formula & space group & method & result \\
\hline
NiIrZn & #107 & DFT-r2SCAN & reflectance (λ = 450 nm) 65 %; reflectance (λ = 550 nm) 67 %; reflectance (λ = 633 nm) 67 %; reflectance (λ = 650 nm) 66 % \\
C7H11Cl4N2Sb & #15 & r²SCAN+rVV10 & formation energy per atom -0.3 eV atom⁻¹ \\
orthorhombic TbPdAl & - & DFT-r2SCAN & unscreened Drude plasma energy 3.47 eV; minimum Drude plasma frequency over polarization directions 2.79 eV; lowest bulk plasmon energy 14.23 eV; localized surface plasmon resonance quality factor −ε1/ε2 at 633 nm 0.16; solar absorptance αs (opaque) 40 %; visible light transmittance of a 10 nm film 25 % \\
Sc2Co3Ni & #166 & DFT-r2SCAN & C11 257 GPa; C12 124 GPa; C13 74.7 GPa; C33 222 GPa; C44 51.4 GPa; C14 16.3 GPa \\
Na2ZnPt2O6 & #12 & r²SCAN + SOC & hole-band spin splitting 0.00 meV; k-linear spin-splitting coefficient of the valence band 0.00 eV Å; conduction band spin-splitting energy 0.00 meV; linear spin-splitting coefficient of the conduction band 0.00 eV Å \\
Tl3Ga9O2S13 & #174 & DFT-r2SCAN & energy above the hull (EAH) 7 meV atom⁻¹; cohesive energy Ec 3.78 eV atom⁻¹; mass density 4.68 g/cm3; formation energy with SOC -0.945 eV atom⁻¹ \\
Co2GeAs & #14 & DFT-r2SCAN & Im ε_inter at ħω = 0.5 eV 12; Im ε_inter at ħω = 0.75 eV 14; Im ε_inter at ħω = 1 eV 21; Im ε_inter at ħω = 1.25 eV 26; Im ε_inter at ħω = 1.5 eV 31; Im ε_inter at ħω = 2 eV 19 \\
BaCaGe3 & #63 & DFT-r2SCAN & free-carrier plasma frequency 3.16 eV; r.m.s. Fermi speed 5.18 ×10⁵ m/s; product of resistivity and mean free path 27.5 ×10⁻¹⁶ Ω m²; minimum plasma frequency 1.88 eV; ωp,max 4.22 eV; ρλ product along the best axis 17.2 ×10⁻¹⁶ Ω m² \\
V2Rh3Pd & #65 & DFT-r2SCAN & saturation magnetization 0.22 T; degree of spin polarisation at the Fermi energy 44 % \\
CoInCl6 & #5 & r²SCAN + SOC & hole-band spin splitting 4 meV; conduction band spin-splitting energy 0.00 meV \\
NaAlOS & #26 & DFT-r2SCAN & Al NQCC (absolute value) 10.0 MHz; highest ν_NQR(Al) 2.94 MHz; oxygen electric field gradient (Vzz) 3.77 ×10²¹ V/m²; electric field gradient asymmetry η at the oxygen nucleus 0.65; O NQCC (absolute value) 2.33 MHz; highest ν_NQR(O) 0.654 MHz \\
ScFe6Al6 & #71 & DFT-r2SCAN & ρλ along the worst axis 32.9 ×10⁻¹⁶ Ω m²; spin polarisation of the current 27 % \\